First-principles data

compound, method, remark, insulator density [g/cm³], insulator's optical permittivity
GeO1.45N0.36/GaN gate stack, r2SCAN, a learned potential made the glass, 3.90, 3.06
La2Si2O7/GaN gate stack, r2SCAN, a learned potential made the glass, 4.48, 3.16
Ta0.8Hf0.2O2.4/4H-SiC gate stack, r2SCAN, a learned potential made the glass, 7.21, 3.86
Al0.8Be0.2O1.4/GaN gate stack, r2SCAN, a learned potential made the glass, 2.74, 2.59
amorphous SiO2 on GaN, r2SCAN, a learned potential made the glass, 2.31, 2.18
Al0.7B0.3O0.6N0.6/GaN gate stack, r2SCAN, a learned potential made the glass, 2.62, 3.17
amorphous Al0.6Sr0.4O1.3 on GaN, r2SCAN, a learned potential made the glass, 3.49, 2.75
amorphous Sr0.5Ta0.5O1.5N0.17 on 4H-SiC, r2SCAN, a learned potential made the glass, 5.81, 3.41
Al0.9Pr0.1O1.5/GaN gate stack, r2SCAN, a learned potential made the glass, 3.36, 2.79
Al0.7Er0.3O1.5/4H-SiC gate stack, r2SCAN, a learned potential made the glass, 4.93, 2.98
Al0.6Zn0.4O0.95N0.24/GaN gate stack, r2SCAN, a learned potential made the glass, 3.55, 3.20
Sc2Sn2O7/4H-SiC gate stack, r2SCAN, a learned potential made the glass, 4.87, 3.88
amorphous La1O0.91N0.39 on 4H-SiC, r2SCAN, a learned potential made the glass, 5.76, 5.00
Ta0.8Ba0.2O2.2/GaN gate stack, r2SCAN, a learned potential made the glass, 6.72, 3.69
Zr0.6Y0.4O1.8/4H-SiC gate stack, r2SCAN, a learned potential made the glass, 5.14, 4.19
Sc0.6B0.4O1.5/GaN gate stack, r2SCAN, a learned potential made the glass, 2.78, 3.12
SiO0.44N1.04/GaN gate stack, r2SCAN, a learned potential made the glass, 2.61, 3.23
ScO0.91N0.39/GaN gate stack, r2SCAN, a learned potential made the glass, 3.66, 5.08
Al2Sn2O7/GaN gate stack, r2SCAN, a learned potential made the glass, 4.81, 3.38
Hf2Sc2O7/4H-SiC gate stack, r2SCAN, a learned potential made the glass, 6.48, 4.06
Al0.5Sc0.5O0.91N0.39/4H-SiC gate stack, r2SCAN, a learned potential made the glass, 3.29, 4.01
amorphous Nb2Ti2O9 on 4H-SiC, r2SCAN, a learned potential made the glass, 3.20, 3.85
Sc0.8Zn0.2O1.4/4H-SiC gate stack, r2SCAN, a learned potential made the glass, 3.85, 4.04
La0.5Ti0.5O1.07N0.46/4H-SiC gate stack, r2SCAN, a learned potential made the glass, 5.06, 5.13